With r2SCAN meta-GGA, we obtain for Ni2AuSe3 (space group P-3m1) a Ni 3d orbital occupancy per atom of 8.7, a band center ε_3d − EF of occupied Ni states of -2.03 eV, an Au 5d orbital occupancy per atom of 9.7, a band center ε_5d − EF of occupied Au states of -3.44 eV, a Se 4p orbital occupancy per atom of 4.4 and a band center ε_4p − EF of occupied Se states of -3.51 eV. Calculations on Y2InAl (space group Amm2) with r2SCAN meta-GGA yield an Y 4d orbital occupancy per atom of 1.9, a band center ε_4d − EF of occupied Y states of -1.39 eV, an In 5s orbital occupancy per atom of 1.1, a band center ε_5s − EF of occupied In states of -5.75 eV, an In 5p orbital occupancy per atom of 2.5 and a band center ε_5p − EF of occupied In states of -1.82 eV. With r2SCAN+U, we obtain for Na5Mo2F13 (space group C2/m) a Mo 4d orbital occupancy per atom of 3.4, a barycentre of the filled part of the Mo 4d band referenced to the valence band edge Ev of -3.63 eV, a F 2p orbital occupancy per atom of 5.6 and a barycentre of the filled part of the F 2p band referenced to the valence band edge Ev of -3.81 eV. Calculations on Sc3Pt4Si4 (space group Immm) with r2SCAN meta-GGA yield a Sc 3d orbital occupancy per atom of 1.9, a band center ε_3d − EF of occupied Sc states of -2.54 eV, a Pt 5d orbital occupancy per atom of 9.0, a band center ε_5d − EF of occupied Pt states of -4.50 eV, a Si 3p orbital occupancy per atom of 3.1 and a band center ε_3p − EF of occupied Si states of -4.14 eV. Calculations on Zr8MoSn2 (space group Immm) with r2SCAN meta-GGA yield a Zr 4d orbital occupancy per atom of 3.1, a band center ε_4d − EF of occupied Zr states of -1.47 eV, a Mo 4d orbital occupancy per atom of 5.4, a band center ε_4d − EF of occupied Mo states of -1.84 eV, a Sn 5s orbital occupancy per atom of 1.3 and a band center ε_5s − EF of occupied Sn states of -8.05 eV. Calculations on Sc2Fe3Ge (space group P63/mmc) with r2SCAN meta-GGA yield a Sc 3d orbital occupancy per atom of 1.9, a band center ε_3d − EF of occupied Sc states of -1.80 eV, a Fe 3d orbital occupancy per atom of 6.8, a band center ε_3d − EF of occupied Fe states of -2.32 eV, a Ge 4s orbital occupancy per atom of 1.4 and a band center ε_4s − EF of occupied Ge states of -9.40 eV. Calculations on YSc5Ga6 (space group Immm) with r2SCAN meta-GGA yield a Ga 4p orbital occupancy per atom of 2.3 and a band center ε_4p − EF of occupied Ga states of -2.70 eV. With r2SCAN meta-GGA, we obtain for GaTiTaO6 (space group P42nm) a Ga 4s orbital occupancy per atom of 0.5, a barycentre of the filled part of the Ga 4s band referenced to the valence band edge Ev of -6.35 eV, a Ga 4p orbital occupancy per atom of 0.7, a barycentre of the filled part of the Ga 4p band referenced to the valence band edge Ev of -4.39 eV, a Ti 3d orbital occupancy per atom of 1.9 and a barycentre of the filled part of the Ti 3d band referenced to the valence band edge Ev of -3.60 eV. Calculations on CaPt2Ga (space group R-3m) with r2SCAN meta-GGA yield a Pt 5d orbital occupancy per atom of 9.1, a band center ε_5d − EF of occupied Pt states of -3.56 eV, a Ga 4s orbital occupancy per atom of 1.3, a band center ε_4s − EF of occupied Ga states of -7.17 eV, a Ga 4p orbital occupancy per atom of 2.4 and a band center ε_4p − EF of occupied Ga states of -3.90 eV. With r2SCAN meta-GGA, we obtain for Ba7Pd2In2 (space group Cmmm) a Ba 5p orbital occupancy per atom of 6.0, a band center ε_5p − EF of occupied Ba states of -14.45 eV, a Pd 4d orbital occupancy per atom of 9.7, a band center ε_4d − EF of occupied Pd states of -3.01 eV, an In 5s orbital occupancy per atom of 1.6 and a band center ε_5s − EF of occupied In states of -5.03 eV. Calculations on Zr3ZnS (space group Cmcm) with r2SCAN meta-GGA yield a Zr 4d orbital occupancy per atom of 3.3, a band center ε_4d − EF of occupied Zr states of -1.93 eV, a Zn 3d orbital occupancy per atom of 9.9, a band center ε_3d − EF of occupied Zn states of -7.10 eV, a S 3p orbital occupancy per atom of 4.4 and a band center ε_3p − EF of occupied S states of -5.94 eV. With r2SCAN meta-GGA, we obtain for YVMnGe2 (space group I-4m2) an Y 4d orbital occupancy per atom of 2.1, a band center ε_4d − EF of occupied Y states of -2.60 eV, a V 3d orbital occupancy per atom of 3.9, a band center ε_3d − EF of occupied V states of -1.61 eV, a Mn 3d orbital occupancy per atom of 5.7 and a band center ε_3d − EF of occupied Mn states of -2.83 eV. Calculations on potassium beryllium oxalate (K2Be(C2O4)2) (space group Pnma) with r2SCAN meta-GGA yield a K 3p orbital occupancy per atom of 6.0, a barycentre of the filled part of the K 3p band referenced to the valence band edge Ev of -11.30 eV, a C 2p orbital occupancy per atom of 1.9, a barycentre of the filled part of the C 2p band referenced to the valence band edge Ev of -6.33 eV, an O 2p orbital occupancy per atom of 4.7 and a barycentre of the filled part of the O 2p band referenced to the valence band edge Ev of -3.35 eV. With r2SCAN meta-GGA, we obtain for CaLaPdAu (space group Amm2) an Au 5d orbital occupancy per atom of 9.7 and a band center ε_5d − EF of occupied Au states of -5.02 eV. Calculations on KScPuBr6 (space group P-31c) with r2SCAN+U yield a Br 4p orbital occupancy per atom of 5.4 and a barycentre of the filled part of the Br 4p band referenced to the valence band edge Ev of -4.76 eV. Calculations on Ge7Si9 (space group P1) with r2SCAN meta-GGA yield a Ge 4s orbital occupancy per atom of 1.3, a barycentre of the filled part of the Ge 4s band referenced to the valence band edge Ev of -9.35 eV, a Ge 4p orbital occupancy per atom of 2.8, a barycentre of the filled part of the Ge 4p band referenced to the valence band edge Ev of -3.68 eV, a Si 3p orbital occupancy per atom of 2.7 and a barycentre of the filled part of the Si 3p band referenced to the valence band edge Ev of -3.88 eV. With r2SCAN+rVV10, we obtain for Hg2TeSe (space group I-42d) a Se 4p orbital occupancy per atom of 4.9 and a band center ε_4p − EF of occupied Se states of -2.79 eV. With r2SCAN meta-GGA, we obtain for Ba2RhPd3In4 (space group P-4m2) an In 5s orbital occupancy per atom of 1.3, a band center ε_5s − EF of occupied In states of -5.56 eV, an In 5p orbital occupancy per atom of 2.1 and a band center ε_5p − EF of occupied In states of -2.46 eV. With r2SCAN meta-GGA, we obtain for Ca2Cu3ZnGa4 (space group P-4m2) a Ga 4p orbital occupancy per atom of 2.8 and a band center ε_4p − EF of occupied Ga states of -2.60 eV. With r2SCAN meta-GGA, we obtain for Ca2Ni4GeSi3 (space group P-4m2) a Si 3p orbital occupancy per atom of 3.3 and a band center ε_3p − EF of occupied Si states of -3.35 eV. With r2SCAN meta-GGA, we obtain for CuZn6Ga2 (space group Immm) a Ga 4p orbital occupancy per atom of 3.5 and a band center ε_4p − EF of occupied Ga states of -3.07 eV. With r2SCAN meta-GGA, we obtain for CaNb2N4 (space group Cmcm) a Nb 4d orbital occupancy per atom of 2.9, a barycentre of the filled part of the Nb 4d band referenced to the valence band edge Ev of -3.79 eV, a N 2p orbital occupancy per atom of 4.2 and a barycentre of the filled part of the N 2p band referenced to the valence band edge Ev of -2.78 eV. Calculations on Ca2CuF6 (space group P42/mnm) with r2SCAN+U yield a Cu 3d orbital occupancy per atom of 9.1, a barycentre of the filled part of the Cu 3d band referenced to the valence band edge Ev of -2.88 eV, a F 2p orbital occupancy per atom of 5.8 and a barycentre of the filled part of the F 2p band referenced to the valence band edge Ev of -2.64 eV. With r2SCAN+rVV10, we obtain for CsTlVS3 (space group P-1) a Cs 5p orbital occupancy per atom of 6.0, a barycentre of the filled part of the Cs 5p band referenced to the valence band edge Ev of -8.65 eV, a Tl 6s orbital occupancy per atom of 1.9, a barycentre of the filled part of the Tl 6s band referenced to the valence band edge Ev of -4.82 eV, a Tl 6p orbital occupancy per atom of 1.0 and a V 3d orbital occupancy per atom of 3.8. With r2SCAN meta-GGA, we obtain for CaFeRuGe2 (space group I-4m2) a Fe 3d orbital occupancy per atom of 6.7, a band center ε_3d − EF of occupied Fe states of -2.98 eV, a Ru 4d orbital occupancy per atom of 7.6, a band center ε_4d − EF of occupied Ru states of -2.57 eV, a Ge 4s orbital occupancy per atom of 1.5 and a band center ε_4s − EF of occupied Ge states of -9.29 eV. Calculations on La2Zn3Ga (space group Fmmm) with r2SCAN meta-GGA yield a Ga 4s orbital occupancy per atom of 1.3, a band center ε_4s − EF of occupied Ga states of -6.07 eV, a Ga 4p orbital occupancy per atom of 2.9 and a band center ε_4p − EF of occupied Ga states of -1.58 eV. With r2SCAN meta-GGA, we obtain for Sr2YbPaO6 (space group R-3m) an Yb 5d orbital occupancy per atom of 1.3, a barycentre of the filled part of the Yb 5d band referenced to the valence band edge Ev of -3.42 eV, an Yb 4f orbital occupancy per atom of 13, a barycentre of the filled part of the Yb 4f band referenced to the valence band edge Ev of -1.29 eV, a Pa 6d orbital occupancy per atom of 1.7 and a barycentre of the filled part of the Pa 6d band referenced to the valence band edge Ev of -3.81 eV. With r2SCAN meta-GGA, we obtain for NbCoRh2 (space group P4/mmm) a Nb 4d orbital occupancy per atom of 4.1, a band center ε_4d − EF of occupied Nb states of -3.35 eV, a Co 3d orbital occupancy per atom of 7.7, a band center ε_3d − EF of occupied Co states of -2.37 eV, a Rh 4d orbital occupancy per atom of 8.3 and a band center ε_4d − EF of occupied Rh states of -3.16 eV. With r2SCAN+rVV10, we obtain for Tl2LaPmS4 (space group P2/m) a Tl 6s orbital occupancy per atom of 1.9, a barycentre of the filled part of the Tl 6s band referenced to the valence band edge Ev of -4.34 eV, a Tl 6p orbital occupancy per atom of 0.9, a La 5d orbital occupancy per atom of 1.7, a La 4f orbital occupancy per atom of 0.2 and a barycentre of the filled part of the La 4f band referenced to the valence band edge Ev of -1.72 eV. Calculations on CrMoSiO6 (space group P42nm) with r2SCAN+U yield a Cr 3d orbital occupancy per atom of 4.1, a barycentre of the filled part of the Cr 3d band referenced to the valence band edge Ev of -2.39 eV, a Mo 4d orbital occupancy per atom of 3.5, a barycentre of the filled part of the Mo 4d band referenced to the valence band edge Ev of -4.33 eV, a Si 3p orbital occupancy per atom of 0.8 and a barycentre of the filled part of the Si 3p band referenced to the valence band edge Ev of -6.16 eV. With r2SCAN meta-GGA, we obtain for LaRhGa2 (space group Cmmm) a Ga 4s orbital occupancy per atom of 1.1, a band center ε_4s − EF of occupied Ga states of -6.53 eV, a Ga 4p orbital occupancy per atom of 2.1 and a band center ε_4p − EF of occupied Ga states of -2.59 eV. With r2SCAN+U, we obtain for Na2FeO4 (space group Cmcm) a Fe 3d orbital occupancy per atom of 5.7, a barycentre of the filled part of the Fe 3d band referenced to the valence band edge Ev of -5.07 eV, an O 2p orbital occupancy per atom of 4.8 and a barycentre of the filled part of the O 2p band referenced to the valence band edge Ev of -2.46 eV.